## Ir3RhAl4 in Im-3m
DFT (PBE) results
remark: without LO-TO splitting
highest phonon wavenumber at q = 0 (without LO–TO splitting): 335 1/cm

## triclinic ordered Mg0.25Zn0.75O in No. 1, ordered Cm structure with 42% unlike-atom pairs
SevenNet-0+D3(BJ) (machine-learned potential) results
cell volume per atom: 12.1 Å^3/atom

## trigonal HgZn5S6 in No. 156
Stillinger-Weber (force field) results
min. optical phonon freq. at Γ (imag. as negative): 32.73 1/cm

## orthorhombic ordered Ge0.5Si0.5O2 in No. 65, (001) biaxial strain, ε∥ = +2.4%, ε⊥ = 0
vdW-DF2 results
computed band gap: 1.18 eV

## rhombohedral ScLaBiFeO6 in No. 146, +2.4% equibiaxial strain in (0001)
DFT (PBE) results
net magnetic moment μ: 0.50 Bohr magnetons per atom

## spinel iron indium sulfide, spin-unpolarized
DFT (PBEsol) results
cell volume per atom: 19.7 Å^3/atom

## cassiterite (tin dioxide), (001) biaxial strain, ε∥ = +1.6%, ε⊥ = 0
rigid-ion Morse (force field) results
min. optical phonon freq. at Γ (imag. as negative): 167.3 1/cm

## monoclinic Li2VCrO4 in No. 12, -1.5% uniaxial strain parallel to [001]
DFT (PBE) results
highest spin moment of any atom: 2.558 μB
energy relative to the unstrained structure: 1.529 meV atom⁻¹
uniaxial stress (+ tensile, − compressive): -3.248 GPa

## tetragonal barium titanate, -2.4% equibiaxial strain in (110)
DFT (r2SCAN) results
energy relative to the unstrained structure: 13.89 meV atom⁻¹
⟨σ∥⟩ (tension positive): -7.458 GPa

## monoclinic FeCoSb4 in No. 10
PET-OMat-S (machine-learned potential) results
E_form: -0.09 eV per atom

## TaPF in P3m1
PBE+D3(BJ) results
cell parameter a: 3.238 Å
lattice parameter c: 5.449 Å
volumetric mass density: 7.752 g/cm^3
mean NN distance: 2.328 Å
minimum distance from P to its nearest neighbors: 2.433 Å
maximum distance from P to its first-shell neighbors: 2.433 Å

## trigonal WMoS2Se2 in No. 156, (0001) biaxial strain, ε∥ = -4.5%, ε⊥ = 0
PBE+D3(BJ) results
mean NN distance: 2.419 Å
minimum distance from Mo to its nearest neighbors: 2.372 Å
maximum distance from Mo to its first-shell neighbors: 2.500 Å

## rhombohedral V2CoNiSi8 in No. 160, +1% equibiaxial strain in (0001)
PET-MAD-S 1.6 (machine-learned potential) results
cell volume per atom: 14.0 Å^3/atom

## Zr3Ta3Sn4 in Amm2
PET-OMat-S (machine-learned potential) results
remark: without LO-TO splitting
highest phonon wavenumber at q = 0 (without LO–TO splitting): 235 1/cm

## SnWO5 in Pm, -1.6% biaxial strain in the (001) plane
DFT (PBEsol) results
cell parameter a: 3.728 Å
b lattice parameter: 3.706 Å
lattice parameter c: 6.734 Å
volumetric mass density: 6.867 g/cm^3
mean NN distance: 1.884 Å
minimum distance from O to its nearest neighbors: 1.785 Å

## tetragonal ThRu2Ge2 in No. 139
SevenNet-0 (machine-learned potential) results
C44: 17.08 GPa
Poisson's ratio (Voigt–Reuss–Hill average): 0.398
polycrystalline longitudinal sound velocity: 4.228 km s⁻¹
isotropic aggregate VS: 1.738 km s⁻¹
elastic-constant Debye temperature TD: 221.2 K